When the (01-12) Li3LaAs2 surface [P-3m1] (As termination above Li, from the bulk band edges) is calculated with HSE06, the IP is 4.3 eV.
We ran r²SCAN on the (111) surface of FeAl3 [P42/mnm] (ending in 2 Al over Fe, from the bulk band edges) and found that its IP is 4.5 eV.
When the (001) potassium amidozincate surface [P-1] (H termination above H, from the bulk band edges) is calculated with r²SCAN, the IP is 4.1 eV.
When the (102) surface of Pb2As3O6Br [P21/m] (ending in Pb over O, from the bulk band edges) is calculated with r²SCAN, the IP is 5.7 eV.
When the (001) Sr3Ti2O5F4 surface [I4/mmm] (a half layer of F termination above Sr, from the bulk band edges) is calculated with r²SCAN, the IP is 7.2 eV.
We ran r2SCAN+rVV10 on the (11-20) ordered CdSe0.5S0.5 surface [P3m1] (Cd2SeS termination above Cd2SeS, from the bulk band edges) and found that its IP is 6.0 eV.
We ran HSE06 on the (100) ordered MgSiAs1.5P0.5 surface [C2] (a half layer of As termination above MgSi, from the bulk band edges) and found that its IP is 5.8 eV.
When the (110) ordered Mg0.25Hg0.25Cd0.5Se surface [I-42m] (Cd2Se2 termination above MgHgSe2, from the bulk band edges) is calculated with HSE06, the IP is 6.3 eV.
We ran HSE06 on the (210) ordered Mg0.25Cd0.75Te surface [P-43m] (a half layer of Cd termination above a half layer of Te, Mg (out of MgCd) and 2 Te, from the bulk band edges) and found that its IP is 5.7 eV.
When the (001) surface of Na2H4Te2O7 [P-1] (ending in NaO over O, from the bulk band edges) is calculated with r²SCAN, the IP is 6.0 eV.
We ran r2SCAN+U on the (20-1) Sr2CoMoO6 surface [C2/m] (a half layer of Co termination above O, from the bulk band edges) and found that its IP is 4.6 eV.
When the (001) surface of Y6RuI10 [P-1] (ending in I over I and I, from the bulk band edges) is calculated with HSE06, the IP is 4.3 eV.